{"compound": "AlN", "space_group": "P63mc, no. 186", "system": "ordered alloy with Cd substituting for 1 of 8 Al atoms, WZ structure, P3m1 Al7CdN8 cell, charge state q = 0, tension ∥ [0001], other σij = 0", "method": "r2SCAN", "distance between the Al-N neighbours that the load stretches most (at 0% tensile strain) [Å]": 1.935, "distance between the Al-N neighbours that the load stretches most (at 1% tensile strain) [Å]": 1.947, "distance between the Al-N neighbours that the load stretches most (at 2.5% tensile strain) [Å]": 1.967, "distance between the Al-N neighbours that the load stretches most (at 5% tensile strain) [Å]": 2.012, "distance between the Al-N neighbours that the load stretches most (at 7.5% tensile strain) [Å]": 2.066, "distance between the Al-N neighbours that the load stretches most (at 10% tensile strain) [Å]": 2.139}